With DFT-r2SCAN, we obtain for Y4BiSbS3 (P-6m2) (remark: doubtful: it includes the strain energy of another functional's geometry) a mixing energy relative to Y4Sb2S3 and Y4Bi2S3 in the P-6m2 structure of 0.996 meV per atom.